Simulation summary

## in-layer sulfur interstitial in freestanding single-layer 2H-MoS2 biaxially stretched by 4%
hybrid DFT (HSE06) results
remark: the same atoms are lower as another defect; not checked against measurements
formation energy of the neutral defect relative to α-S: 4.54 eV
energy of formation when neutral, molybdenum-rich environment: 5.93 eV
energy of formation when neutral, sulfur-rich environment: 4.54 eV

## cubic nickel monoaluminide (Pm-3m, #221), constant negative pressure, P = −2 GPa
DFT (r2SCAN) results
a-axis length: 2.871 Å
expt.: NiAl (B2, Pm-3m) at ambient pressure: a = 2.887 Å

## F-terminated m-HfO2(-111) (18.3 F nm⁻²), O atom (bonded to Ru; one of 3 alike) of intact adsorbed RuO4, adsorbed at an areal density of 0.76/nm²
HSE06 ΔSCF on r2SCAN+rVV10 geometries results
remark: its lab check passed, but had no case like this; the surface is metastable, as it has a lower form; a bond of the surface opens; less sure, as electrons probably drifted into a level that the hole pulls down
BE(O 1s) relative to E_vac of the surface prior to adsorption (single-line experimental calibration): 539.31 eV
oxygen 1s core-electron binding energy shift (ΔCEBE) from the same level in the substrate: 1.37 eV

## gas-phase reaction V(O)H⁻ → VO + H⁻
ωB97M-V//ωB97X-D3(BJ) results
remark: not checked against measurements
D(0 K): 3.05 eV

## C adlayer on the Si-terminated NbSi2(10-12) surface, surface cell area 1.53 nm²
RPBE//rev-vdW-DF2 results
remark: not checked against measurements; the surface itself rearranges
integral formation energy per adsorbate at 2.0 nm⁻², CH4(g)/H2(g) references: 2.23 eV
integral formation energy per adsorbate at 3.9 nm⁻², CH4(g)/H2(g) references: 2.37 eV
integral formation energy per adsorbate at 10.4 nm⁻², CH4(g)/H2(g) references: 2.57 eV

## CuAu-ordered GaAlAs2 (P-4m2), Bi on As's site, an ordered alloy
DD-RSH-CAM results
remark: a further charge may be stable
sole stable charge state: 0.00 e

## gas-phase dissociation Hdmae → dmae + H, parent molecule: 2-dimethylaminoethanol, dmae: 2-dimethylaminoethoxyl radical
r2SCAN-D4//ωB97X-D3(BJ) results
remark: not checked against measurements
bond cleavage energy at 0 K: 4.00 eV

## gas-phase dissociation SiH2Me → SiH2 + CH3
CCSD(T)//ωB97X-D3(BJ) results
remark: not checked against measurements
bond cleavage energy at 0 K: 2.72 eV

## GaN(0001) with NH2 on three of every four top Ga atoms and NH3 on the fourth, with adsorbed MoO2Cl2, undissociated, 0.95 molecules/nm²
RPBE-D3//r2SCAN+rVV10 results
remark: not checked against measurements; the slab has an unscreened polarization field
adsorption energy, defined as E(adsorbate/surface) − E(surface) − E(free adsorbate): -0.54 eV

## pair of neutral B and Rb atoms in vacuum, lowest-energy state found, zero impact parameter, as a function of c.m. collision energy
scalar-relativistic ωB97M-V results
remark: not checked against measurements
r_min(E = 1 eV): 1.944 Å
r_min(E = 3 eV): 1.713 Å
r_min(E = 10 eV): 1.374 Å
r_min(E = 30 eV): 1.097 Å
r_min(E = 100 eV): 0.818 Å
r_min(E = 300 eV): 0.572 Å

## alpha-quartz SiO2 (P3221), C on Si's site next to P on Si's site, charge +1, C1 symmetry, local vibrational mode: the 3rd highest of 4, mainly a stretch of O-P
PBEsol at r2SCAN's lattice results
remark: its lab check passed, but had no case like this
harm. freq.: 1271 1/cm

## TaC(100)-supported Mo_4 cluster (bare support), lowest-energy isomer identified, without surface reaction
DFT-PBEsol results
remark: the same calculation in r2SCAN+rVV10 missed its lab check
cluster binding energy per atom vs. separated adatoms on the surface (positive = bound): 1.84 eV
detachment energy of one atom to an isolated adatom: 3.21 eV
formation energy per atom with respect to bulk metal: 1.30 eV
E_b = (E_slab + n E_atom − E_cluster/slab)/n: 5.82 eV
energy cost of dividing into two surface-bound clusters with 2 and 2 atoms: 2.79 eV